Computed values

We ran r2SCAN meta-GGA on orthorhombic ordered Mg0.5Zn0.5O (space group Pmn21, #31) and found that its cell parameter a is 3.261 angstrom, its unit-cell parameter b is 5.481 angstrom, its unit-cell edge length c is 5.524 angstrom, its theoretical density is 4.093 g cm⁻³, its mean NN distance is 1.946 angstrom and its smallest first-neighbour distance of magnesium is 1.945 angstrom.
We ran MACE-MPA-0 (machine-learned potential) on tetragonal LaScCu2O2Te2 (space group P4mm, #99) and found that its volume per atom is 19.2 A^3/atom.